Computed values

According to DFT (PBEsol), cubic MnAg3 [Pm-3m, No. 221] (remark: not the ground state) has a Debye temperature Θ_D from the average sound velocity of 237.0 K.

According to MACE-MPA-0 (machine-learned potential), Cu2BiInSe4 [I-42m] has a ΔE_f of -0.31 eV/atom.

At the DFT (r2SCAN) level, TiZrCN [R3m] (-2.4% uniaxial strain along [1-100]) shows a density of states within about 0.2 eV of the Fermi energy of 0.292 states/eV per atom, a mean carrier speed at the Fermi energy of 6.825 10⁵ m/s, a total energy per atom referenced to zero strain of 9.183 meV per atom and a uniaxial stress (+ tensile, − compressive) of -10.91 GPa.

According to hybrid DFT (HSE06), trigonal Ga4NPAs2 [P3m1, No. 156] (at 2 GPa) has a density of states within about 0.2 eV of the Fermi energy of 0.035 states/eV per atom.

At the MACE-MPA-0 (machine-learned potential) level, VNiSi3 [P2/m] shows a Voigt–Reuss–Hill shear modulus of 46.56 GPa, a polycrystalline Young's modulus (Hill) of 122.6 GPa, a Poisson's ratio (Hill) of 0.317, a v_L (polycrystal) of 6.154 km/s, a transverse acoustic velocity v_T in polycrystalline form of 3.186 km/s and a Debye temperature Θ_D from the average sound velocity of 440.1 K.

At the DFT (PBEsol) level, TiCo4Ni [F-43m] shows a lowest optical phonon frequency at Γ (imaginary shown as negative) of 59.30 cm^-1.

At the SevenNet-0 (machine-learned potential) level, rhombohedral CaSb2RuO6 [R3, No. 146] (-1.5% axial strain in the [0001] direction) shows a volume of 14.3 Å³ per atom.

At the PBEsol+DMFT level, Cu2MnSiSe4 [Pmn21] shows a theoretical band gap of 1.50 eV.

At the MS2 level, tetragonal Pb5Sn3 [P4/mmm, No. 123] (remark: doubtful) shows a density of states within about 0.2 eV of the Fermi energy of 0.412 states/eV per atom.

At the EAM (force field) level, tetragonal WPt5 [P4/mmm, No. 123] (at 15 GPa) shows a volume of 14.6 Å³ per atom.

According to r2SCAN0, monoclinic Ca4GeTe2S3 [C2, No. 5] has a theoretical E_g^dir of 3.548 eV.

At the DFT (r2SCAN) level, orthorhombic Hf3Rh [Cmcm, No. 63] shows a volume of 19.8 Å³ per atom.